Simulation summary

1. Ni₃FeTe₄ [P4̄3m]: r2SCAN meta-GGA atomic volume 22.7 A^3/atom